tetragonal Na2CaH2Cl2 (P4/mmm, No. 123) by SevenNet-l3i5+D3(BJ) (machine-learned potential) (remark: without LO-TO splitting) -> ω_max(Γ) 1671 cm-1
WC-type NbN (P-6m2, No. 187), (0001)-plane biaxial strain: +0.5% by r²SCAN (remark: without LO-TO splitting) -> ω_max(Γ) 529 cm-1
hexagonal Au2In (P6_3/mmc, No. 194) by revPBE (remark: without LO-TO splitting) -> ω_max(Γ) 142 cm-1
trigonal Mg2Cl3Br (P3m1, No. 156) by PBE+D3(BJ) (remark: without LO-TO splitting) -> ω_max(Γ) 381 cm-1